- amorphous HfSiO4 with one added Ti atom, q = +3 e, averaged over the simulation cells: r2SCAN meta-GGA (remark: a learned potential made the glass) Bader charge of Ti at the start of migration 2.03 e, net magnetic moment (spin) before the hop 1 μ_B, nearest-neighbor distance of Ti in the initial state of migration 1.91 angstrom, host strain energy at the start of the migration path 5.39 eV
- hydroxylated hexagonal La2O3(0001), with 10.0 OH per nm², Ti atom (in C4H12N2Ti; bonded to 2 N, and to 2 O of the surface) of the adsorbed product of the step O-H* + O-Ti(NMe2)3* → (O)2Ti(NMe2)2* + HNMe2 (earlier: Ti(NMe2)4 binds at O-H and loses NMe2 as HNMe2), coverage 0.83 per nm²: r²SCAN on r²SCAN+rVV10 geometries (remark: one of several forms of this termination; the surface is metastable, as it has a lower form; the product may have lower forms) Bader effective charge of titanium in the ground state 2.08 e
- bare monoclinic ZrO2(-111), Ti atom (in I3Ti; bonded to 3 I, and to 2 O of the surface) of reacted TiI4 (split into I3Ti (on O and Zr) and I (on Zr)), coverage 0.75 per nm²: r²SCAN on r²SCAN+rVV10 geometries (remark: other products may be lower) Bader effective charge of titanium in the ground state 1.96 e